With DFT-r2SCAN, we obtain for an orthorhombic YNi2Zn(001) slab [#51] (13.0-Å-thick slab) an E_surf of 0.98 J/m^2.